Calculations on Ti4Nb3Ga in #229 with DFT-PBE yield an incompressibility of 131 GPa. Calculations on VBr3 in #193 with r2SCAN+U+rVV10 yield a density ρ of 4.26 g cm⁻³ and an energy above the lowest-energy combination of other phases of 34 meV/atom. Experiment gives VBr3 (BiI3 type, R-3) a density of 4.2 g/cm³ (298 K, pycnometer).